Crystal; System; Theory; Remark; Result
reaction RuCp2* → Ru(cyclo[CCHCHCHCH])(Cp)* + H* on Ru(0001) precovered with 3.8 CO per nm²; 1.59 nm² surface supercell; r2SCAN+rVV10//rev-vdW-DF2; the same calculation in rev-vdW-DF2 missed its lab check on clean surfaces' barriers; "reaction barrier measured from the adsorbed reactant 0.37 eV; coverage-induced shift of the transition-state energy from its clean-surface value, both relative to the gas phase -0.26 eV"
elementary step RuCl(CO)* → RuCl* + CO* on RuAl(110) with mixed Al/Ru termination; -; r2SCAN+rVV10//rev-vdW-DF2; "the same calculation in rev-vdW-DF2 missed its lab check; the barrier may be too low, as DFT didn't follow the whole path; an earlier saddle may be higher; the slab's lower magnetic state isn't used"; reaction barrier measured from the adsorbed reactant 0.41 eV
the reaction Mo(acac)3* → Mo(CH3C(O)CC(CH3)O)(acac)2* + H* on Mo(110) precovered with 14.3 Zn per nm²; 1.75 nm² cell, acac: acetylacetonate; rev-vdW-DF2; this method missed its lab check on clean surfaces' barriers; "reaction barrier measured from the adsorbed reactant 1.73 eV; energy of the activated complex relative to the reactant in the gas phase 1.09 eV"
the reaction SiI3OC(CH3)(CHC(CH3)(O))* → acac* + SiI3* on Ni/Si-terminated NiSi(010) (axes b < a < c); acac: acetylacetonate; r2SCAN+rVV10//rev-vdW-DF2; "the same calculation in rev-vdW-DF2 missed its lab check; a lower, chelated state may have been missed; it probably has a faster way to split; only an estimate, as no saddle converged"; reaction barrier measured from the adsorbed reactant 0.44 eV
the reaction Cu(hfac)(cod)* → Cu(CF3C(O)CC(CF3)O)(cod)* + H* on Al/Cu-terminated η2-CuAl(001) (axes b < c < a); cod: 1,5-cyclooctadiene, hfac: hexafluoroacetylacetonate; optB88-vdW//rev-vdW-DF2; "the same calculation in rev-vdW-DF2 missed its lab check; an adsorbed state has a lower form, perhaps behind a barrier; it probably has a faster way to split"; reaction barrier measured from the adsorbed reactant 2.53 eV
the reaction CH3CH2I* → CH2CH2I* + H* on Ir(111) precovered with 1.9 (Cp) per nm²; 1.61 nm² cell; optB88-vdW//rev-vdW-DF2; "the same calculation in rev-vdW-DF2 missed its lab check on clean surfaces' barriers; the layer has a lower arrangement that the search missed; further bonds break past the saddle"; "reaction barrier measured from the adsorbed reactant 0.34 eV; activation energy of the reverse reaction from the separately adsorbed products 0.44 eV"
reaction Rh(cyclo[CH2CHCHCHCHCH])(MeCp)* → Rh(MeCp)* + cyclo[CH2CHCHCHCHCH]* on Rh(100); -; r2SCAN+rVV10//rev-vdW-DF2; "the same calculation in rev-vdW-DF2 missed its lab check; a bond is so stretched that an adsorbate may be little more than its pieces; the barrier may be too low, as DFT didn't follow the whole path"; reaction barrier measured from the adsorbed reactant 0.36 eV
the reaction SiH3Cl* → SiH3* + Cl* on Si-terminated CoSi2(111) precovered with 4.0 (Cp) per nm²; 1.49 nm² cell; optB88-vdW//rev-vdW-DF2; "the same calculation in rev-vdW-DF2 missed its lab check on clean surfaces' barriers; the layer has a lower arrangement that the search missed; a structure isn't fully relaxed; a lower path, on which other bonds change too, may exist; the barrier may be too low, as DFT didn't follow the whole path"; "reaction barrier measured from the adsorbed reactant 1.71 eV; energy of the activated complex relative to the reactant in the gas phase 1.22 eV"
reaction Co(acac)2* → Co(CH3C(O)CHC(CH2)O)(acac)* + H* on Co/Si-terminated CoSi(100) precovered with 14.1 Si per nm²; 1.56 nm² cell, acac: acetylacetonate; r2SCAN+rVV10//rev-vdW-DF2; "the same calculation in rev-vdW-DF2 missed its lab check on clean surfaces' barriers; the surface itself rearranges; an adsorbed state may be short-lived; the slab's lower magnetic state isn't used; may be bound too weakly, as this method favours another spin"; reaction barrier measured from the adsorbed reactant 1.18 eV
the reaction Cu(acac)2* → Cu(acac)* + acac* on Al-terminated θ-CuAl2(001) precovered with 2.7 CH3CH(CH2)CH3 per nm²; 1.83 nm² cell, acac: acetylacetonate; rev-vdW-DF2; "this method missed its lab check on clean surfaces' barriers; the surface itself rearranges; the layer rearranges into a higher form than its reference, and a lower one may exist; it may split as it lands; the search may have missed a lower arrangement of the layer"; reaction barrier measured from the adsorbed reactant 0.38 eV
SiHBr2(ads) → SiHBr(ads) + Br(ads) on Si-terminated Mo5Si3(110); -; RPBE//rev-vdW-DF2; -; reaction barrier measured from the adsorbed reactant 0.86 eV
Al(CH3CH(CH2)CH3)F* → AlF* + CH3CH(CH2)CH3* on the Al-terminated D0_23-ZrAl3(110) surface; -; RPBE//rev-vdW-DF2; -; reaction barrier measured from the adsorbed reactant 0.59 eV
Mo(C6H6)2* → Mo(C6H6)* + C6H6* on hex. MoSi2(10-11) (Si-term.); -; r2SCAN+rVV10//rev-vdW-DF2; "the same calculation in rev-vdW-DF2 missed its lab check; DFT didn't follow the whole path"; "reaction barrier measured from the adsorbed reactant 1.08 eV; energy of the activated complex relative to the reactant in the gas phase -0.29 eV"
the reaction SiFI2* → SiI2* + F* on Si-terminated HfSi(210) (axes b < c < a); -; rev-vdW-DF2; this method missed its lab check; reaction barrier measured from the adsorbed reactant 0.68 eV
the reaction AlCpCl2* → AlCpCl* + Cl* on Al/Ir-terminated IrAl(110); -; rev-vdW-DF2; "this method missed its lab check; an adsorbate's ring lies on the surface, and has nearly left its metal; the saddle has no imaginary mode on a rigid slab"; reaction barrier measured from the adsorbed reactant 0.34 eV
the reaction Ni(CH2CHCH2)(Cp)* → Ni(cyclo[CCHCHCHCH])(CH2CHCH2)* + H* on Ni-terminated δ-Ni2Si(100) (axes b < a < c); -; RPBE//rev-vdW-DF2; "an adsorbate's ring lies on the surface, and has nearly left its metal; close to its periodic image, so may depend on the cell's size; the barrier may be too low, as DFT didn't follow the whole path"; reaction barrier measured from the adsorbed reactant 1.56 eV
H-elimination step cyclo[C(O)CH2CH2CHCHCH2CH2CH]* → cyclo[C(O)CH2CH2CCHCH2CH2CH]* + H* on an Pt(111) slab; -; optB88-vdW//rev-vdW-DF2; the same calculation in rev-vdW-DF2 missed its lab check; reaction barrier measured from the adsorbed reactant 0.78 eV
splitting of surface-bound SiCl4 into adsorbed SiCl3 and one chlorine adatom on the silicon-terminated (10-12) face of TaSi2 precovered with 6.5 bromine atoms per square nanometer; 1.53 nm² surface supercell; optB88-vdW//rev-vdW-DF2; "the same calculation in rev-vdW-DF2 missed its lab check on clean surfaces' barriers; the barrier may be too high, as the path starts above the reactants' lowest state; the layer rearranges into a higher form than its reference, and a lower one may exist; DFT didn't follow the whole path"; "reaction barrier measured from the adsorbed reactant 2.23 eV; energy of the activated complex relative to the reactant in the gas phase 1.73 eV; coverage-induced shift of the transition-state energy from its clean-surface value, both relative to the gas phase 1.71 eV"
splitting of surface-bound SiH2Cl2 into adsorbed SiHCl2 and one hydrogen adatom on the silicon-terminated (110) face of Mo3Si precovered with 5.9 iodine atoms per square nanometer; 1.35 nm² surface supercell; optB88-vdW//rev-vdW-DF2; "the same calculation in rev-vdW-DF2 missed its lab check on clean surfaces' barriers; an adsorbed state may be short-lived"; "reaction barrier measured from the adsorbed reactant 1.19 eV; activation energy of the reverse reaction from the separately adsorbed products 0.10 eV"
Al(C2H5)Cl(ads) → Al(C2H5)(ads) + Cl(ads) on Al-terminated NiAl(100); -; rev-vdW-DF2; this method missed its lab check; reaction barrier measured from the adsorbed reactant 0.11 eV
reaction TaH2(NH3)Cp2* → TaH(NH3)Cp2* + H* on N-terminated ε-TaN(10-11); -; r2SCAN+rVV10//rev-vdW-DF2; "the same calculation in rev-vdW-DF2 missed its lab check; an adsorbate's ring lies on the surface, and has nearly left its metal"; reaction barrier measured from the adsorbed reactant 0.59 eV
the reaction SiH3CH3* → CH3* + SiH3* on Ru/Si-terminated CsCl-type RuSi(110) precovered with 13.4 O per nm²; 0.97 nm² cell; rev-vdW-DF2; "this method missed its lab check on clean surfaces' barriers; the surface itself rearranges; the layer rearranges into a lower form than its reference; it may split as it lands; the layer has a lower arrangement that the search missed; counts from the reactant's rearranged layer; the top may be too high, as its layer is in a higher form than the reactant's; may include a further rebuilding of the surface"; reaction barrier measured from the adsorbed reactant 3.84 eV
AlH(CH3)(ads) → Al(CH3)(ads) + H(ads) on Al-terminated Ni2Al3(10-11); -; RPBE//rev-vdW-DF2; -; reaction barrier measured from the adsorbed reactant 0.27 eV
reaction Si3H8* → SiH3SiH2* + SiH3* on Si-terminated C54-TiSi2(111) precovered with 5.9 I per nm²; 1.36 nm² surface supercell; r2SCAN+rVV10//rev-vdW-DF2; "the same calculation in rev-vdW-DF2 missed its lab check on clean surfaces' barriers; it may split as it lands; the layer has a lower arrangement that the search missed; the layer rearranges into a higher form than its reference, and a lower one may exist"; reaction barrier measured from the adsorbed reactant 1.25 eV
elementary step Hf(NH3)F3* → HfF3* + NH3* on HfN(100) with mixed Hf/N termination; -; optB88-vdW//rev-vdW-DF2; the same calculation in rev-vdW-DF2 missed its lab check; reaction barrier measured from the adsorbed reactant 0.59 eV
hydrogen abstraction by the Si-terminated NiSi2(111) surface (SiH3N(C(CH3)(NCH(CH3)2))(CH(CH3)2)* → SiH2N(C(CH3)(NCH(CH3)2))(CH(CH3)2)* + H*); -; optB88-vdW//rev-vdW-DF2; "the same calculation in rev-vdW-DF2 missed its lab check; a lower, chelated state may have been missed"; reaction barrier measured from the adsorbed reactant 0.84 eV